First-principles data

* V_O defect in the interface region of a-La2O3 on a-HfO2, 5.4 Å into the amorphous HfO2 from interface 1, at a site bonded to 3 Hf: HSE06 hybrid DFT (remark: one site in one model; a metastable level; the glass itself may hold the carrier; not converged with the cell's size; a lower structure may be missing; this method missed its lab check; includes rebonding) vertical charge transition level above the VBM of amorphous La2O3 (charge +1 → +2) 2.33 eV, E(q = +2, geometry of q = +1) − E(q = +2, relaxed geometry) 1.83 eV, ΔQ = (Σ mi ΔR_i²)^½ between charge states +2 and +1 11.3 amu^½ Å